Calculated properties

TASK run on interstitial O near the interface of amorphous HfO2 on amorphous InGaZn4O7, 4.3 Å into the amorphous HfO2 from interface 1, bonded to 2 Hf + 1 O at charge +2, bonded to 3 Hf at charge -2 (remark: one site in one model; a metastable level in HSE06; not converged with the cell's size; the same calculation in HSE06 missed its lab check) finished: ε(0/-1) − E_VBM, a-InGaZn4O7 = 1.51 eV